Calculated properties

* Y2Se3 in Fddd, no. 70, substitutional Mg on the Y site, on the 16g position, fractional coordinates 0.12, 0.12, 0.04: DD-RSH-CAM (remark: further charges may be stable) transition level ε(+/-) measured from the VBM 0.48 eV, transition level ε(+/-) measured down from the CBM 1.95 eV
* monoclinic HfO2 in P21/c, no. 14, Al–Mg complex (Al_{Hf}–Mg_{Hf}): HSE06 hybrid DFT (remark: the host may rearrange around Al_Hf–Mg_Hf(-1)) transition level ε(-/3-) measured from the VBM 1.96 eV, transition level ε(-/3-) measured down from the CBM 3.72 eV
* cubic RuTe2, substitutional N on the Te site: r2SCAN with HSE06 band edges (remark: further charges may be stable) transition level ε(3+/2+) measured from the VBM 0.43 eV, transition level ε(3+/2+) measured down from the CBM 0.30 eV
* hexagonal La2O3 in P-3m1, C on O's site: r2SCAN meta-GGA (remark: the host may rearrange around C_O(+2)) transition level ε(2+/0) measured from the VBM 2.18 eV
* CuNb13O33 in C2/m, no. 12, vacancy on the O sublattice, Wyckoff site 4i, x = 0.2, y = 0, z = 0.53: DD-RSH-CAM (remark: further charges may be stable; By its imaginary polar vibration the perfect crystal would distort at 0 K, and these numbers are for the undistorted form) transition level ε(2+/+) measured from the VBM 3.02 eV, transition level ε(2+/+) measured down from the CBM 0.00 eV, transition level ε(+/0) measured from the VBM 3.02 eV, donor ionization energy (+/0) 0.00 eV
* SrZn2As2 in P-3m1, Zn on As's site: r2SCAN with HSE06 band edges transition level ε(-/2-) measured from the VBM 0.97 eV, transition level ε(-/2-) measured down from the CBM 0.18 eV
* monoclinic ZrO2 in P21/c, no. 14, substitutional F on the O site: HSE06 hybrid DFT transition level ε(+/0) measured from the VBM 5.07 eV, donor ionization energy (+/0) 0.14 eV
* DyPS4 in I41/acd, no. 142, substitutional Mg on the Dy site, 8a site at (0, 0.25, 0.38): DD-RSH-CAM (remark: 4f levels left out) transition level ε(+/-) measured from the VBM 0.92 eV, transition level ε(+/-) measured down from the CBM 2.79 eV
* BeZnGe2As4 in I-42m, no. 121, substitutional C on the As site: HSE06 hybrid DFT acceptor ionization energy (0/-) 0.02 eV, transition level ε(0/-) measured down from the CBM 0.44 eV
* ordered Mg0.5Hg0.25Zn0.25Se in I-42m, no. 121, substitutional Al on the Mg site: r2SCAN+rVV10 with HSE06 band edges transition level ε(+/0) measured from the VBM 2.11 eV, donor ionization energy (+/0) 0.02 eV
* rock-salt CaO in Fm-3m, interstitial O: r2SCAN with HSE06 band edges transition level ε(+/0) measured from the VBM 0.50 eV, donor ionization energy (+/0) 4.81 eV, transition level ε(0/2-) measured from the VBM 3.45 eV, transition level ε(0/2-) measured down from the CBM 1.86 eV
* BaSi7N10 in Pc, Mn on Si's site, site 2a at 0.42 0.03 0.34: r2SCAN with HSE06 band edges (remark: further charges may be stable) transition level ε(+/0) measured from the VBM 1.60 eV, donor ionization energy (+/0) 3.68 eV, acceptor ionization energy (0/-) 2.44 eV, transition level ε(0/-) measured down from the CBM 2.83 eV, transition level ε(-/2-) measured from the VBM 3.16 eV, transition level ε(-/2-) measured down from the CBM 2.12 eV